## C (space group Fd-3m), -1.5% biaxial strain in the (001) plane
PBEsol results
strain-induced change in total energy: 9.524 meV per atom
average in-plane normal stress (+ tensile, − compressive): -18.61 GPa

## In3GaTe2Se2 (space group C2, No. 5), -0.8% uniaxial strain along [001]
r²SCAN results
strain-induced change in total energy: 0.313 meV per atom
uniaxial stress (tension positive): -0.386 GPa